Relaxed structures from a DFT study of these cases:
- an O vacancy with added 2 H near the interface of amorphous HfO2 on amorphous Al2O3
- an O vacancy near the interface of amorphous HfO2 on amorphous Al2O3

They can include metastable forms and reference structures, such as a clean host or a free molecule. Learned potentials proposed many of the starting structures, and made any amorphous part.

A periodic cell (Al52H2Hf40O157, charge +1, net moment 1 μB), relaxed in r2SCAN:
251
Lattice="11 0 0 0 11 0 0 0 23.3476" pbc="T T T"
Al 7.795 5.741 0.004
Al 3.309 7.163 0.035
O 0.758 4.516 0.147
Hf 0.059 6.558 0.239
Hf 1.192 9.501 0.342
Hf 4.701 2.3 0.448
O 2.426 0.17 0.532
O 9.676 3.092 0.518
O 3.764 5.454 0.537
O 7.105 7.252 0.65
Hf 8.179 1.844 0.815
Hf 4.52 9.993 0.971
O 10.054 8.231 1.138
Hf 8.07 8.944 1.085
O 1.73 7.606 1.202
O 4.422 7.827 1.336
O 8.584 10.975 1.455
O 7.504 4.979 1.605
O 0.981 1.936 1.665
Hf 5.396 5.82 1.826
O 6.311 9.814 1.806
O 4.431 1.133 2.005
O 5.085 3.751 1.95
O 10.224 5.669 2.029
Hf 0.072 3.766 2.13
O 0.881 9.859 2.354
O 7.091 1.771 2.638
Hf 2.344 0.709 2.726
O 3.443 9.928 2.662
O 1.68 4.404 2.981
Hf 2.936 7.995 3.096
Hf 10.711 8.266 3.114
O 8.45 9.028 3.158
O 3.963 6.288 3.347
Hf 8.458 5.271 3.361
Hf 7.353 10.873 3.366
O 9.546 3.478 3.513
O 6.605 6.469 3.486
Hf 5.291 2.611 3.66
O 1.233 7.125 3.734
O 3.468 1.806 4.097
O 9.462 6.974 4.172
O 7.066 3.956 4.319
O 8.96 0.501 4.447
O 1.251 0.829 4.409
Hf 2.598 5.138 4.532
O 4.496 4.226 4.559
Hf 7.506 7.95 4.728
O 6.362 9.726 4.745
Hf 8.383 2.459 4.984
O 3.25 8.465 5
O 10.815 9.095 4.961
O 6.456 1.517 5.139
Hf 10.758 0.058 5.428
O 1.901 3.5 5.499
Hf 5.776 5.558 5.478
O 7.822 6.001 5.621
O 5.79 7.548 5.876
Hf 2.615 1.574 6.021
O 4.182 0.22 6.069
O 10.27 2.002 6.104
O 10.159 5.106 6.077
O 1.453 6.061 6.082
Hf 10.626 7.178 6.069
Hf 4.658 9.253 6.077
O 8.583 8.609 6.234
O 3.909 5.643 6.642
O 4.306 2.744 6.765
O 8.158 3.15 6.835
O 1.404 10.972 6.788
Hf 0.748 4.161 7
Hf 5.619 1.25 7.24
O 6.368 4.971 7.351
Hf 8.469 5.091 7.379
O 0.98 8.175 7.359
O 9.886 10.623 7.385
O 7.691 0.84 7.585
Hf 7.907 9.841 7.584
Hf 2.614 6.932 7.74
O 5.878 10.128 7.701
O 1.632 2.412 7.764
O 9.624 6.919 7.818
O 3.746 8.675 7.929
Hf 9.445 1.754 7.999
Hf 4.692 4.191 8.137
O 10.127 3.774 8.28
Hf 0.641 9.939 8.33
O 1.613 5.281 8.452
O 3.9 0.849 8.601
O 5.905 2.671 8.897
O 0.008 0.826 9.339
O 4.282 5.875 9.323
O 8.388 9.231 9.363
O 8.426 5.432 9.457
Hf 4.317 10.077 9.487
Hf 2.155 1.67 9.593
O 3.392 3.389 9.568
O 2.1 10.382 9.696
Hf 9.407 7.332 9.825
O 8.936 2.214 9.93
O 0.022 8.623 9.896
O 5.782 8.568 10.046
O 2.357 7.228 10.053
O 0.868 3.68 10.331
Hf 9.788 4.058 10.257
Hf 2.478 5.05 10.341
O 5.895 0.104 10.419
Hf 5.364 2.184 10.827
Hf 4.458 7.289 10.795
O 10.452 5.979 10.973
Hf 7.242 9.7 11.057
O 3.612 1.304 11.18
Hf 10.194 0.985 11.277
H 7.642 4.467 11.265
Hf 1.484 8.967 11.326
O 3.592 9.097 11.253
O 8.321 7.823 11.458
O 1.232 1.507 11.617
O 8.32 0.285 11.748
O 4.934 3.925 11.653
H 7.788 3.854 11.677
O 10.176 2.966 12.015
O 10.973 10.181 12.048
Al 0.989 3.316 12.132
O 5.932 6.605 12.13
O 3.381 6.024 12.197
O 6.474 1.976 12.61
Al 2.706 1.206 12.728
Al 10.663 6.197 12.7
Al 5.101 5.192 12.807
O 0.965 7.487 12.794
Al 7.397 7.295 12.905
O 6.864 9.112 12.982
O 0.749 4.871 13.107
O 2.091 10.457 13.242
Al 8.081 1.324 13.275
O 2.22 2.885 13.415
O 8.932 6.031 13.353
O 9.866 0.865 13.586
Al 2.44 6.727 13.573
O 4.217 0.656 13.651
Al 0.309 10.71 13.844
O 6.52 4.531 13.901
O 3.444 8.151 14.047
Al 5.628 1.549 14.124
O 8.609 2.848 14.212
Al 8.242 4.556 14.192
Al 3.561 10.018 14.265
O 7.024 0.476 14.531
O 4.502 5.697 14.48
Al 6.81 9.714 14.643
Al 1.545 4.098 14.681
O 6.761 7.278 14.724
O 0.839 1.19 14.941
Al 10.221 2.158 14.88
Al 4.859 7.494 14.991
O 2.012 5.856 15.087
O 5.15 9.449 15.244
O 10.75 9.655 15.162
O 10.822 3.851 15.324
Al 5.464 4.477 15.323
O 5.266 2.688 15.497
O 8.166 9.195 15.662
O 3.104 10.833 15.795
O 8.39 5.201 15.87
Al 8.156 7.361 15.939
Al 2.193 1.358 16.043
O 2.403 3.214 16.01
O 9.952 7.089 16.122
O 9.588 1.246 16.269
Al 10.255 5.204 16.446
Al 9.283 10.439 16.36
Al 0.041 8.475 16.459
O 4.271 7.233 16.645
Al 2.322 6.279 16.826
O 5.872 4.889 16.991
Al 4.304 10.291 17.043
O 1.61 7.942 17.13
Al 5.542 2.301 17.278
O 7.259 2.857 17.443
Al 7.655 4.691 17.442
O 0.732 5.538 17.353
O 5.383 0.618 17.543
O 7.333 7.135 17.508
O 8.03 0.006 17.644
Al 8.551 1.677 17.597
O 10.347 9.707 17.604
O 2.539 1.545 17.75
Al 2.552 3.38 17.8
Al 5.571 7.555 17.804
O 3.193 5.155 17.936
O 9.583 4.415 17.959
O 5.473 9.262 17.971
O 2.926 10.071 18.215
O 4.424 3.135 18.456
Al 4.891 4.949 18.533
Al 6.746 10.332 18.63
Al 2.082 8.657 18.691
O 1.156 3.531 18.931
Al 0.181 5.047 19.029
O 9.183 2.071 19.166
O 7.635 5.156 19.164
O 5.296 6.571 19.2
Al 10.67 10.381 19.224
Al 2.671 0.51 19.268
Al 7.981 7.034 19.307
O 0.837 0.644 19.523
O 9.699 6.964 19.513
O 7.557 8.915 19.471
Al 8.835 3.858 19.639
O 0.663 9.006 19.679
O 3.049 7.928 19.942
O 1.104 6.276 19.966
O 6.691 0.449 20.11
Al 0.967 2.306 20.195
O 2.723 1.996 20.306
O 5.342 4.441 20.313
Al 3.954 3.206 20.438
O 9.442 10.773 20.398
Al 8.268 1.275 20.539
Al 10.99 7.581 20.468
O 3.775 10.657 20.541
O 10.293 4.257 20.558
Al 2.681 6.324 20.79
O 7.837 3.042 20.873
Al 5.729 6.114 21.013
O 7.246 7.042 21.023
O 2.961 4.544 21.127
Al 3.966 8.899 21.15
Al 7.227 8.789 21.193
Al 5.278 0.323 21.273
O 5.062 2.254 21.448
O 5.638 9.399 21.576
Al 6.389 3.501 21.664
O 4.314 6.979 21.727
O 0.468 2.417 21.91
Al 9.547 10.634 22.147
O 0.083 8.11 22.176
O 8.495 1.028 22.314
Al 10.386 3.879 22.36
O 6.409 5.117 22.429
O 1.94 6.362 22.441
O 8.381 9.322 22.434
O 9.45 5.552 22.726
O 3.105 8.969 22.789
Al 2.511 4.572 22.913
O 0.09 10.965 22.888
O 5.185 0.408 23.049
O 2.829 2.807 23.233
Al 1.348 1.554 23.274
O 6.634 2.736 23.311

A periodic cell (Al52H2Hf40O157, charge +1, net moment 1 μB), relaxed in r2SCAN:
251
Lattice="11 0 0 0 11 0 0 0 23.3476" pbc="T T T"
Al 3.324 7.151 0.025
O 0.76 4.506 0.153
Hf 0.066 6.548 0.248
Hf 1.203 9.49 0.332
Hf 4.701 2.28 0.439
O 2.426 0.16 0.53
O 9.671 3.083 0.511
O 3.772 5.442 0.538
O 7.128 7.245 0.639
Hf 8.173 1.839 0.791
Hf 4.531 9.98 0.98
Hf 8.08 8.931 1.064
O 1.749 7.601 1.194
O 10.069 8.229 1.152
O 4.433 7.812 1.342
O 8.602 10.979 1.464
O 7.49 4.974 1.599
O 0.982 1.929 1.666
Hf 5.385 5.808 1.84
O 6.333 9.807 1.798
O 4.418 1.126 2.007
O 5.077 3.742 1.956
O 10.201 5.641 2.024
Hf 0.071 3.756 2.14
O 0.893 9.874 2.348
O 7.075 1.76 2.629
Hf 2.338 0.701 2.732
O 3.45 9.919 2.673
O 1.664 4.402 3.016
Hf 2.926 7.986 3.096
Hf 10.693 8.335 3.143
O 8.475 9.038 3.161
Hf 8.467 5.284 3.338
Hf 7.409 10.883 3.345
O 3.949 6.279 3.359
O 9.555 3.493 3.547
O 6.617 6.475 3.496
Hf 5.287 2.607 3.66
O 1.205 7.17 3.734
O 3.47 1.805 4.116
O 9.466 6.984 4.19
O 7.084 3.983 4.333
O 1.237 0.857 4.415
O 8.956 0.567 4.509
O 4.506 4.219 4.575
Hf 2.598 5.126 4.569
Hf 7.509 7.961 4.74
O 6.36 9.759 4.707
O 3.248 8.471 5.011
O 10.802 9.158 4.988
Hf 8.385 2.521 5.052
O 6.448 1.595 5.2
Hf 10.758 0.117 5.48
Hf 5.786 5.571 5.496
O 1.859 3.517 5.552
O 7.814 6.04 5.685
O 5.779 7.574 5.86
Hf 2.606 1.613 6.043
Hf 4.677 9.3 6.029
O 4.163 0.262 6.136
O 1.422 6.071 6.085
Hf 10.606 7.208 6.098
O 10.328 2.097 6.2
O 10.129 5.133 6.163
O 8.576 8.654 6.241
O 3.897 5.668 6.594
O 1.413 0.032 6.814
O 4.281 2.784 6.812
O 8.171 3.214 6.898
Hf 0.675 4.144 7.057
Hf 5.653 1.303 7.236
O 6.336 5.028 7.405
O 0.978 8.209 7.358
O 9.905 10.666 7.423
Hf 8.45 5.152 7.476
O 7.72 0.886 7.604
Hf 7.935 9.885 7.61
Hf 2.638 6.961 7.656
O 5.893 10.168 7.677
O 1.696 2.466 7.856
O 9.61 6.968 7.858
O 3.743 8.706 7.883
Hf 9.454 1.834 8.093
Hf 4.679 4.207 8.182
O 1.652 5.303 8.442
Hf 0.656 9.978 8.364
O 10.086 3.857 8.477
O 3.999 0.956 8.753
O 5.956 2.702 8.852
O 4.124 5.974 9.241
O 0.028 0.863 9.384
O 8.413 9.263 9.382
Hf 4.319 10.073 9.415
O 8.329 5.555 9.55
Hf 2.16 1.731 9.691
O 2.144 10.428 9.695
O 3.536 3.501 9.777
Hf 9.445 7.358 9.862
O 0.045 8.677 9.899
O 8.917 2.18 10.015
O 5.794 8.565 9.969
O 2.317 7.292 10.146
Hf 2.322 5.167 10.32
O 5.896 0.106 10.391
O 1.163 3.529 10.478
Hf 9.421 4.106 10.55
Hf 5.35 2.082 10.729
O 10.685 5.924 10.769
Hf 4.476 7.332 10.768
Hf 7.236 9.683 11.064
O 3.644 9.125 11.226
Hf 10.162 0.936 11.317
O 3.591 1.406 11.296
O 5.551 4.141 11.379
H 6.577 4.136 11.406
Hf 1.508 8.974 11.362
H 7.83 3.903 11.509
O 8.342 7.852 11.494
O 8.258 0.281 11.749
O 1.199 1.366 11.727
O 10.235 2.907 12.09
O 3.489 5.837 12.077
O 10.907 10.106 12.057
Al 0.988 3.154 12.204
O 5.906 6.761 12.169
Al 10.839 6.074 12.539
O 6.314 1.904 12.612
O 1.045 7.417 12.733
Al 2.673 1.112 12.804
Al 5.213 5.254 12.758
O 1.103 4.869 12.888
O 9.286 5.428 12.973
Al 7.373 7.458 12.989
O 6.76 9.201 12.982
O 2.047 10.322 13.218
Al 7.98 1.254 13.294
O 2.308 2.843 13.4
Al 2.479 6.543 13.509
O 9.797 0.775 13.59
O 4.127 0.558 13.729
Al 0.25 10.634 13.828
O 6.541 4.565 13.854
Al 8.297 4.447 14.031
O 3.41 8.046 13.98
Al 5.54 1.463 14.146
O 8.533 2.731 14.228
Al 3.475 9.918 14.297
O 4.458 5.625 14.408
O 6.938 0.423 14.561
Al 1.617 4.029 14.681
Al 6.713 9.649 14.706
O 0.845 1.161 14.834
Al 10.19 2.108 14.822
O 6.546 7.393 14.815
Al 4.75 7.44 15
O 2.013 5.782 15.077
O 10.851 3.824 15.171
O 10.733 9.628 15.184
Al 5.479 4.447 15.269
O 5.019 9.446 15.288
O 5.243 2.67 15.464
O 8.41 5.161 15.727
O 8.126 9.196 15.68
Al 8.169 7.331 15.778
O 2.958 10.717 15.82
O 2.388 3.127 16.012
Al 2.127 1.277 16.052
O 9.964 7.05 16.109
O 9.64 1.226 16.269
Al 10.258 5.178 16.354
Al 9.272 10.415 16.356
Al 0.021 8.436 16.471
O 4.189 7.169 16.651
Al 2.322 6.238 16.824
O 5.859 4.885 16.935
Al 4.273 10.227 17.01
O 1.589 7.896 17.142
Al 5.547 2.262 17.242
O 0.729 5.473 17.306
O 7.253 2.855 17.392
Al 7.667 4.733 17.359
O 7.375 7.043 17.428
O 5.347 0.575 17.485
O 8.017 0.019 17.617
Al 8.555 1.686 17.555
O 10.327 9.679 17.611
Al 5.596 7.49 17.725
O 2.499 1.488 17.753
Al 2.541 3.324 17.8
O 9.559 4.395 17.877
O 3.181 5.095 17.935
O 5.489 9.202 17.915
O 2.941 10.022 18.241
O 4.433 3.089 18.43
Al 4.896 4.908 18.497
Al 6.741 10.298 18.58
Al 2.075 8.616 18.694
O 1.129 3.497 18.916
Al 0.159 5.026 18.988
O 9.175 2.055 19.137
O 7.625 5.126 19.117
O 5.308 6.54 19.151
Al 7.994 7 19.246
Al 10.664 10.349 19.221
Al 2.667 0.47 19.275
O 7.578 8.888 19.416
O 0.834 0.604 19.549
O 9.713 6.907 19.482
Al 8.809 3.832 19.593
O 0.653 8.97 19.681
O 1.106 6.234 19.948
O 3.042 7.896 19.951
O 6.679 0.417 20.077
Al 0.959 2.28 20.186
O 2.72 1.979 20.288
O 5.332 4.419 20.291
Al 3.954 3.184 20.424
O 9.429 10.757 20.384
Al 8.253 1.254 20.503
O 10.263 4.235 20.53
Al 10.988 7.535 20.458
O 3.769 10.636 20.556
O 7.815 3.013 20.838
Al 2.68 6.292 20.78
Al 5.741 6.1 20.968
O 7.26 7.027 20.976
O 2.962 4.517 21.132
Al 7.245 8.772 21.144
Al 3.978 8.872 21.141
Al 5.283 0.295 21.263
O 5.056 2.233 21.445
O 5.655 9.379 21.544
Al 6.382 3.488 21.641
O 4.331 6.957 21.715
O 0.469 2.411 21.906
Al 9.545 10.629 22.13
O 0.077 8.074 22.17
O 8.482 1.017 22.297
Al 10.382 3.875 22.342
O 6.427 5.108 22.392
O 1.949 6.346 22.438
O 8.382 9.311 22.418
O 9.458 5.542 22.723
O 3.124 8.956 22.79
Al 2.513 4.559 22.911
O 0.087 10.947 22.879
O 5.194 0.387 23.047
O 2.83 2.794 23.237
Al 1.348 1.548 23.271
O 6.627 2.739 23.302
Al 7.794 5.726 23.335

A periodic cell (Al52H2Hf40O157), relaxed in r2SCAN:
251
Lattice="11 0 0 0 11 0 0 0 23.3476" pbc="T T T"
Al 3.305 7.174 0.005
O 0.763 4.53 0.151
Hf 0.05 6.563 0.24
Hf 1.189 9.506 0.331
Hf 4.704 2.338 0.443
O 2.425 0.174 0.532
O 9.682 3.092 0.517
O 3.761 5.465 0.513
O 7.11 7.266 0.648
Hf 8.175 1.859 0.821
Hf 4.511 10.007 0.946
O 10.042 8.231 1.147
Hf 8.061 8.959 1.088
O 1.748 7.608 1.155
O 4.42 7.841 1.309
O 8.591 10.991 1.474
O 7.489 4.973 1.582
O 0.996 1.942 1.68
Hf 5.36 5.842 1.834
O 6.304 9.844 1.793
O 4.398 1.188 2.008
O 5.071 3.783 1.959
O 10.199 5.654 2.019
Hf 0.074 3.774 2.144
O 0.889 9.835 2.354
O 7.055 1.77 2.618
O 3.45 9.943 2.638
Hf 2.348 0.721 2.752
O 1.656 4.402 3.023
Hf 2.889 8.004 3.042
Hf 10.664 8.301 3.137
O 8.418 9.027 3.166
Hf 8.421 5.246 3.328
O 3.903 6.288 3.308
Hf 7.353 10.89 3.375
O 9.534 3.464 3.515
O 6.585 6.446 3.488
Hf 5.27 2.629 3.652
O 1.185 7.153 3.676
O 3.468 1.812 4.139
O 9.393 6.942 4.174
O 7.073 3.955 4.339
O 1.238 0.842 4.431
O 8.95 0.544 4.473
O 4.478 4.217 4.602
Hf 2.578 5.173 4.587
Hf 7.429 7.92 4.718
O 6.333 9.732 4.732
O 3.167 8.526 4.936
Hf 8.37 2.49 5.031
O 10.742 9.129 4.959
O 6.43 1.524 5.118
Hf 10.749 0.074 5.462
O 1.891 3.499 5.541
Hf 5.669 5.538 5.631
O 7.708 6.039 5.761
O 5.728 7.566 5.851
O 1.248 6.024 6.014
Hf 4.591 9.237 6.022
O 4.143 0.217 6.059
Hf 2.609 1.607 6.083
O 9.988 5.03 6.104
Hf 10.445 7.143 6.078
O 10.264 2.064 6.17
O 8.558 8.565 6.219
O 3.757 5.887 6.416
O 1.387 10.981 6.812
O 8.059 3.123 6.903
O 4.315 2.758 6.993
Hf 0.594 4.071 6.96
Hf 5.614 1.184 7.149
O 0.839 8.181 7.284
O 9.863 10.591 7.395
O 7.689 0.76 7.461
O 6.219 4.965 7.502
Hf 8.362 5.068 7.462
Hf 2.455 6.92 7.621
Hf 7.883 9.778 7.582
O 5.842 10.054 7.693
O 1.568 2.381 7.801
O 3.648 8.637 7.829
O 9.543 6.865 7.86
Hf 9.377 1.735 8.052
O 1.507 5.23 8.337
Hf 0.611 9.905 8.339
O 10.035 3.757 8.403
O 3.829 0.7 8.648
Hf 4.868 3.978 8.657
O 5.968 2.253 8.901
O 10.965 0.782 9.347
O 4.096 5.867 9.313
O 8.345 9.184 9.377
Hf 4.261 9.835 9.411
O 8.322 5.427 9.524
Hf 2.203 1.612 9.572
O 3.133 3.477 9.639
O 2.087 10.271 9.739
O 2.006 7.231 9.813
O 8.792 2.132 9.948
Hf 9.363 7.285 9.863
O 10.895 8.672 9.897
O 5.815 8.376 10.031
Hf 2.151 5.212 10.253
Hf 9.547 3.998 10.414
O 0.729 3.793 10.536
O 5.819 10.864 10.457
O 5.612 3.92 10.695
Hf 5.606 1.83 10.839
Hf 4.646 6.999 10.888
O 10.437 5.987 11.003
Hf 7.237 9.552 11.098
O 3.699 1.495 11.188
O 3.594 8.787 11.15
Hf 10.205 0.791 11.272
Hf 1.48 8.779 11.258
O 8.331 7.782 11.533
O 1.252 1.453 11.551
O 8.263 0.22 11.776
H 7.984 4.283 11.81
O 10.066 2.717 12.042
O 3.167 5.975 11.966
O 6.13 6.281 12.08
O 0.022 10.092 12.095
Al 0.81 3.157 12.201
Al 6.234 4.424 12.297
O 6.59 2.196 12.628
Al 2.754 1.232 12.691
Al 10.751 6.209 12.739
O 1.085 7.417 12.801
Al 7.434 7.168 12.99
O 6.769 9.01 12.995
O 0.643 4.737 13.092
H 4.801 3.821 13.2
Al 8.194 1.368 13.285
O 2.153 10.549 13.268
O 2.162 2.859 13.366
O 4.339 0.656 13.527
O 9.083 6.114 13.494
O 9.898 0.775 13.645
Al 2.772 6.645 13.607
Al 0.379 10.681 13.873
O 6.8 4.657 14.009
O 3.545 8.252 13.992
Al 5.659 1.627 14.099
Al 3.63 10.078 14.239
O 8.702 2.822 14.293
Al 8.499 4.563 14.29
O 7.04 0.507 14.43
O 4.409 5.943 14.448
Al 6.845 9.743 14.615
Al 1.519 4.118 14.659
O 6.809 7.295 14.771
Al 10.271 2.122 14.949
O 0.863 1.201 14.981
Al 5.309 4.519 14.95
O 1.979 5.864 15.044
Al 4.912 7.571 15.019
O 10.822 9.656 15.202
O 5.213 9.515 15.296
O 5.276 2.719 15.443
O 10.819 3.866 15.369
O 8.215 9.242 15.624
O 3.204 10.941 15.751
Al 2.237 1.405 16.037
O 2.433 3.25 15.97
O 8.493 5.219 15.965
Al 8.194 7.409 15.964
O 9.97 7.13 16.219
O 9.632 1.242 16.33
Al 9.32 10.451 16.38
Al 10.293 5.235 16.538
Al 0.072 8.492 16.499
O 4.253 7.351 16.671
O 5.791 4.884 16.834
Al 2.365 6.322 16.78
Al 4.356 10.358 17.022
O 1.64 7.971 17.132
Al 5.546 2.387 17.205
Al 7.512 4.712 17.347
O 7.275 2.89 17.405
O 0.812 5.56 17.353
O 5.404 0.702 17.528
O 7.309 7.216 17.501
O 8.027 0.015 17.633
Al 8.538 1.688 17.601
O 10.363 9.727 17.636
O 2.552 1.596 17.74
Al 2.583 3.433 17.766
Al 5.559 7.637 17.818
O 3.211 5.203 17.904
O 5.468 9.338 18.023
O 9.758 4.426 18.059
O 2.938 10.122 18.169
O 4.43 3.179 18.427
Al 4.903 4.991 18.443
Al 2.12 8.699 18.675
Al 6.761 10.377 18.655
O 1.256 3.556 18.967
Al 0.257 5.029 19.03
O 7.662 5.181 19.052
Al 2.7 0.546 19.245
O 9.171 2.091 19.159
O 5.309 6.59 19.172
Al 10.702 10.413 19.242
Al 7.976 7.071 19.278
O 0.868 0.68 19.525
O 7.552 8.957 19.489
Al 8.883 3.904 19.598
O 9.675 7.064 19.552
O 0.711 9.044 19.692
O 3.08 7.951 19.918
O 1.107 6.31 19.957
O 6.708 0.494 20.124
Al 1.024 2.329 20.218
O 2.774 2 20.32
O 5.382 4.461 20.268
Al 3.993 3.237 20.392
O 9.466 10.813 20.407
Al 8.285 1.323 20.547
Al 0.005 7.62 20.467
O 3.807 10.668 20.513
O 10.336 4.259 20.579
Al 2.692 6.344 20.764
O 7.883 3.106 20.876
Al 5.723 6.122 20.985
O 7.237 7.048 20.996
O 2.993 4.564 21.106
Al 3.985 8.921 21.136
Al 7.229 8.793 21.202
Al 5.286 0.359 21.271
O 5.085 2.289 21.434
Al 6.411 3.528 21.647
O 5.648 9.422 21.605
O 4.319 6.997 21.708
O 0.494 2.42 21.923
O 0.094 8.134 22.185
Al 9.543 10.655 22.152
O 8.484 1.045 22.321
Al 10.392 3.882 22.363
O 6.397 5.139 22.416
O 1.937 6.366 22.411
O 8.385 9.336 22.438
O 9.443 5.565 22.726
O 3.105 8.987 22.763
Al 2.51 4.586 22.886
O 0.078 10.978 22.908
O 5.168 0.447 23.047
O 2.833 2.826 23.228
Al 1.361 1.565 23.289
O 6.642 2.763 23.305
Al 7.783 5.754 23.339
